* vanadium lead oxide (VPbO$_{2}$) (R-3m, no. 166), +1% uniaxial strain along [1-100]: HSE06 volume per atom 14.3 Å³ per atom
* Hf-Ni-Al compound Hf$_{4}$NiAl (I422, no. 97): PET-OMat-S (machine-learned potential) volume per atom 19.1 Å³ per atom
* platinum aluminum silicide (PtAl$_{6}$Si$_{2}$) (P-62m, no. 189): rVV10 volume per atom 16.7 Å³ per atom
* Zr-Zn-Ag compound ZrZnAg$_{2}$ (I-4m2, no. 119): r²SCAN volume per atom 17.5 Å³ per atom